Computed values

| compound | symmetry | case | theory | remark | result |
|---|---|---|---|---|---|
| InAl5GaP4Sb3 | #8 | - | PET-OMat-S+D3(BJ) (machine-learned potential) | - | arithmetic mean of the Voigt and Reuss shear moduli 33.71 GPa; aggregate Young's modulus Y (VRH) 86.21 GPa; highest Γ-point phonon frequency of the simulation cell 432.9 1/cm; mixing energy relative to InGa6P4Sb3 and InAl6P4Sb3 in the Cm structure 5.968 meV atom⁻¹; polycrystalline Poisson's ratio ν (Hill average) 0.279; Vickers hardness H_V from an empirical formula 5.090 GPa |
| cubic antiperovskite Na3OI | - | - | r2SCAN | - | mean atomic volume 20.3 Å^3/atom |
| RbLiNa2SeS | #44 | - | r²SCAN+SOC | - | CBM effective mass 0.32 m_e |
| InAl3P2Sb2 | #5 | - | MACE-MPA-0 (machine-learned potential) | - | arithmetic mean of the Voigt and Reuss shear moduli 31.43 GPa; aggregate Young's modulus Y (VRH) 81.30 GPa; polycrystalline Poisson's ratio ν (Hill average) 0.293; Vickers hardness H_V from an empirical formula 4.746 GPa; polycrystalline P-wave velocity 5.179 km/s; aggregate shear-wave velocity V_S 2.802 km/s |
| Co2AlGe2 | #164 | +2% equibiaxial strain in (0001), other strain components zero | HSE06 | - | calculated VBM–CBM gap 0.00 eV |
| YPb2SbO6 | #12 | - | vdW-DF2 | without LO-TO splitting | top zone-centre optical mode 654 1/cm |
| BaSrCo3O5 | Amm2 | - | PBEsol | - | bulk elastic modulus 115 GPa |
| NaScAs2O7 | C2 | - | mBEEF | - | enthalpy of formation -2.21 eV atom⁻¹ |
| D022 MoNi3 | - | - | PBEsol | - | lowest zone-center optical phonon frequency (negative if imaginary) 197.5 1/cm; phonon-limited basal-plane resistivity at room temperature 13.98 μΩ·cm; phonon-induced electrical resistivity in the c direction at room temperature 56.76 μΩ·cm; electron-phonon coupling constant λ 0.367; electron mean free path λ (300 K) 5.244 nm |
| NaCd2AlS4 | #121 | - | PET-OMat-S+D3(BJ) (machine-learned potential) | - | bulk elastic modulus 48 GPa |
| NbPd2Al3 | #123 | - | r2SCAN | - | enthalpy of formation -0.73 eV atom⁻¹ |
| Cd4Hg4S7Se | P3m1 | - | r²SCAN-L | doubtful: the gap is so narrow that the bands may be inverted | CBM effective mass 0.05 m_e |